Calculated properties

Calculations on SrSnP [P4/nmm] with r2SCAN + spin-orbit coupling (remark: The undoped crystal's own electrons and holes change the coefficient by 10 μV/K or more up to 10²¹ per cm³ at 300 K, up to 10²¹ at 600 K and up to 10²¹ at 900 K, and the second set's often at heavier doping and lower temperature too. Those values, of which some even have their sign reversed, hang on the overlap, and on giving electrons and holes the same relaxation time. r2SCAN can close a real gap. HSE06 gives these bands no gap) yield a undoped Seebeck coefficient (300 K) of -2 μV/K and a undoped Seebeck coefficient (900 K) of -9 μV/K.
With DFT-r2SCAN, we obtain for NiPd4Pt [C2/m, no. 12] a mean Bader charge (Ni) of 0.50 e, a mean Bader charge (Pd) of -0.04 e and a mean Bader charge (Pt) of -0.32 e.
With r2SCAN+rVV10 with HSE06 band edges, we obtain for a vacant O site in Ba2OSe [Pmn2_1, no. 31] (remark: further charges may be stable) a classical barrier to nonradiative capture (electron capture at charge +2) of 0.51 eV.
With r2SCAN with HSE06 band edges, we obtain for substitutional Sb on the Ge site in Ge2O6Zr [C2/c, no. 15] (in the growth regime where the defect forms most readily) a formation energy with Fermi level in mid gap of 1.06 eV.
With DFT-r2SCAN, we obtain for F3N4Sr8 [C2/m, no. 12] a net moment of 0.0 μB per atom.
Calculations on Co2Ir [P6/mmm, no. 191] with DFT-r2SCAN yield a field gradient Vzz (Ir) of -7.31 ×10²¹ V/m² and a field gradient's asymmetry (Ir) of 0.00.
Calculations on IrZn2 [I4/mmm] with DFT-r2SCAN yield a field gradient Vzz (Ir) of 3.36 ×10²¹ V/m², a field gradient's asymmetry (Ir) of 0.00, a quadrupole coupling size (Ir) of 66.3 MHz and a highest NQR line (Ir) of 33.1 MHz.
With r2SCAN + spin-orbit coupling, we obtain for CrHI4 [C2/c] an orbital moments (spins along [0.82 0 1], Cr) of 0.070 μB.
With r2SCAN + spin-orbit coupling, we obtain for Mn6Si6Zr [P6/mmm, no. 191] an orbital moments (spins along c, Mn) of 0.022 μB and an orbital moments (spins along a, Mn) of 0.016 μB.
Calculations on AgCa2GaN [P2_1/m, no. 11] with DFT-r2SCAN yield a daylight through a 10 nm film of 41 %.
Calculations on BiO5PV [P-1, no. 2] with r2SCAN + spin-orbit coupling yield an orbital moments (spins along [1 −0.40 −0.34], V) of -0.050 μB and an orbital moments (spins along [0.05 1 −0.84], V) of -0.031 μB.
Calculations on ClO8Pb2Se2V [P2_1, no. 4] (single point on the r2SCAN geometry) with G0W0 and the Bethe-Salpeter equation, for the lowest exciton, which may be dark or indirect (remark: estimated for the indirect exciton, with the direct one at 2.38 eV) yield a theoretical optical gap of 2.33 eV. When ClO8Pb2Se2V (monoclinic) is measured, the band gap is 2.41 eV.
With DFT-r2SCAN, we obtain for BIrMgRh2 [P4/mmm, no. 123] a field gradient Vzz (Ir) of -27.9 ×10²¹ V/m², a field gradient's asymmetry (Ir) of 0.00, a quadrupole coupling size (Ir) of 551 MHz, a highest NQR line (Ir) of 275 MHz and a field gradient Vzz (B) of -0.34 ×10²¹ V/m².
With DFT-r2SCAN, we obtain for ZrPt3 [P63/mmc] a field gradient Vzz (Pt) of 13.4 ×10²¹ V/m² and a field gradient's asymmetry (Pt) of 0.49.
Calculations on the 197Au Mössbauer spectrum of C2H8AuBrN4S2 [C2/c, no. 15] with r2SCAN+rVV10 yield a quadrupole splitting (Au) of -6.23 mm/s, a field gradient Vzz (Au) of -56.1 ×10²¹ V/m² and a field gradient's asymmetry (Au) of 0.54.
With r2SCAN+rVV10, we obtain for Fm-3m Ag(111) on C2/c CaAl4O7(11-1) an interface dipole of -1.00 eV.
With r2SCAN+rVV10, we obtain for Ir3La8STe4 [R-3m, no. 166] a field gradient Vzz (Ir) of -8.77 ×10²¹ V/m², a field gradient's asymmetry (Ir) of 0.14, a quadrupole coupling size (Ir) of 173 MHz and a highest NQR line (Ir) of 86.8 MHz.
With DFT-r2SCAN, we obtain for Sc2(SO3)3 [P63/m] an electron polaron mass of 5.9 m_e.
With DFT-r2SCAN, we obtain for SrMg2MoN4 [Pmn21] an electron polaron mass of 4.5 m_e.
Calculations on amorphous Sb9As7Se84 with DFT-r2SCAN yield a static dielectric constant of 10.547.
Calculations on electrons in BaO4Y2 [Pnma, no. 62] with r2SCAN + spin-orbit coupling yield a Seebeck coefficient at 300 K (doping 1e+21 per cm³) of -20 μV/K.
With r2SCAN with HSE06 band edges, we obtain for substitutional Si on the Sb site in Bi2CuO6Sb [P2_1/c, no. 14] (in the growth regime where the defect forms most readily) (remark: further charges may be stable) a formation energy with Fermi level in mid gap of 0.86 eV.
With r2SCAN+rVV10, we obtain for a La(111) coating on LiF(001) a spacing of 3.10 Å.
Calculations on half-Heusler ZrNiSn [F-43m] with MS2 yield an isotropic shear modulus of 81.8 GPa, an isotropic Young's modulus of 204 GPa, an isotropic Poisson's ratio of 0.247, an elastic constant C11 of 262 GPa, an elastic constant C12 of 70.5 GPa and an elastic constant C13 of 70.5 GPa. Experiment gives it a shear modulus of 85 GPa (half-Heusler, isotropic polycrystal, printed as c44, RUS), a Young's modulus of 187.7 GPa (half-Heusler, polycrystal, RUS) and a Poisson's ratio of 0.262 (half-Heusler, polycrystal, RUS).